ScAsTe (space group Pnma) by r2SCANh → formation energy from the elements -1.13 eV/atom